Computed values

According to r²SCAN molecular dynamics, the recoil ejection of F from the surface of (2×1)-reconstructed Si(100) surface with one Cl per dimer atom, of which 3.4 per nm² are then replaced with F (1.18 nm² slab at 0 K, F launched at 6.889 eV along the outward normal from 0.42 Å below the top atom, 1 bond to substrate Si, single run) has a m(F) within the atomic spheres at t = 6.74 fs of 0.00 μB, a m(F) within the atomic spheres at t = 14.9 fs of 0.00 μB, a m(F) within the atomic spheres at t = 25.32 fs of 0.33 μB, a m(F) within the atomic spheres at t = 36.3 fs of 0.48 μB, a m(F) within the atomic spheres at t = 52.45 fs of 0.57 μB and a m(F) within the atomic spheres at t = 71.13 fs of 0.60 μB.